| formula | symmetry | method | result |
|---|---|---|---|
| Y2SiP | Cmcm | r2SCAN+rVV10 | volume per atom 22.3 Å³/atom |
| AlCdSbTe | No. 160 | derived from AMSET without the carriers' screening of phonons (r2SCAN's bands fitted to HSE06's, with spin-orbit coupling), and from the phonons' Boltzmann equation (r2SCAN+rVV10) | peak p-type ZT at 600 K with the lattice thermal conductivity scaled from 300 K 0.218 |